{"compound": "an O vacancy with added H near the interface of amorphous HfO2 on amorphous Al2O3", "system": "1.9 Å into the amorphous HfO2 from interface 1", "method": "r2SCAN meta-GGA", "remark": "one site in one model; the defect moves or rebonds away from this site; a lower structure may be missing; the passivant doesn't stay bonded at the defect; a nearby site is lower; a lower state of another sort isn't counted; includes a wider rearrangement of the stack; not checked against measurements", "binding energy (positive if bound) relative to interstitial H 5.8 Å into the amorphous HfO2 (Fermi level at the VBM of amorphous HfO2) [eV]": -1.79}